Co$_3$NiSi$_4$ (space group R3, No. 146) | DFT-r2SCAN | electronic density of states near the Fermi level (within about 0.2 eV): 0.376 states/eV per atom
YNbInC (space group P6$_3$mc, No. 186), on the lattice of ScNbInC | DFT-PBE | electronic density of states near the Fermi level (within about 0.2 eV): 0.426 states/eV per atom
VTiGe$_2$ (space group Cmmm, No. 65), on the lattice of HfTiGe2 | r2SCAN+rVV10 | electronic density of states near the Fermi level (within about 0.2 eV): 0.779 states/eV per atom | Fermi velocity averaged over the Fermi surface: 3.051 10⁵ m/s
NbWSe$_4$, two-dimensional crystal | DFT-PBEsol | electronic density of states near the Fermi level (within about 0.2 eV): 0.590 states/eV per atom